r²SCAN run on copper tin arsenide CuSnAs2 (space group #122) finished: N(EF) = 0.57 per eV per atom
r²SCAN run on Sc2PdGe3 (space group Cm) finished: optical dielectric constant (real part, 633 nm) = 1.3, imaginary part of the dielectric function at 633 nm = 23
r2SCAN+rVV10 run on barium hafnium selenide Ba2HfSe4 (space group #139) finished: electron effective mass m* = 0.25 m0
r²SCAN run on AgGa9Al2 (space group C2/m) finished: average volume per atom = 18.0 Å^3/atom
r²SCAN run on Ba3Sr (space group P4/mmm) finished: interband contribution to ε2 at 0.5 eV = 39, interband contribution to ε2 at 0.75 eV = 26, interband contribution to ε2 at 1 eV = 21, interband contribution to ε2 at 1.25 eV = 15, interband contribution to ε2 at 1.5 eV = 12, interband contribution to ε2 at 2 eV = 6.8
r²SCAN run on rhodium platinum antimonide RhPtSb2 (space group #164) finished: shear elastic modulus = 46.7 GPa, Young's modulus = 127 GPa, ν = 0.36, density = 11.3 g/cm^3, inverse volume compressibility = 148 GPa, Ranganathan–Ostoja-Starzewski anisotropy index = 0.41
r²SCAN run on Sc2Ru5SiB2 (space group P4/mbm) finished: elastic stiffness constant C11 = 384 GPa, elastic stiffness constant C12 = 188 GPa, elastic stiffness constant C13 = 150 GPa, elastic stiffness constant C33 = 421 GPa, elastic stiffness constant C44 = 110 GPa, elastic stiffness constant C66 = 119 GPa
r²SCAN run on yttrium ruthenium tin carbide Y2Ru2Sn2C (space group #12), 119Sn Mössbauer spectrum finished: Sn Mössbauer shift δ (w.r.t. CaSnO3 or SnO2) = 1.72 mm/s, ΔEQ(Sn) = -1.18 mm/s, Vzz(Sn) = 14.1 ×10²¹ V/m², electric field gradient asymmetry η at the tin nucleus = 0.22
r2SCAN+rVV10 run on scandium plutonium bromide ScPuBr5 (space group #11) finished: effective density of states in the valence band at 300 K = 1.4e+20 cm⁻³, separation of the two highest valence bands in the VBM spin channel = 0.00 eV, absolute energy difference between the majority- and minority-spin VBMs = 2.77 eV
HSE06 run on C26H38N2 (space group P-1) finished: computed minimum direct band gap = 5.04 eV, computed SOC-corrected band gap = 5.00 eV
r²SCAN run on Ca-Ir-Zn-Ga compound CaIrZnGa (space group #38) finished: computed SOC-corrected band gap = 0.00 eV
r2SCAN+rVV10 run on AgAuSbTe3 (space group #11) finished: NN Au–Te separation = 2.68 Å, NN Ag–Te separation = 2.82 Å, NN Sb–Te separation = 2.90 Å